First-principles data

rev-vdW-DF2 gives AlH(CH3)2 adsorbed on Al/Ni-terminated NiAl(110) precovered with 8.5 CO per nm² (0.94 nm² cell) a minimum bond length from adsorbed-species hydrogen to surface aluminum of 1.76 Å, a r_max(Al–C), adsorbate-internal bonds of 1.96 Å and an intramolecular Al–H bond length of the adsorbed species of 1.77 Å.
rev-vdW-DF2 gives atomic H adsorbed on Al-terminated Al3Ta(110) a minimum bond length from adsorbed-species hydrogen to surface aluminum of 1.81 Å.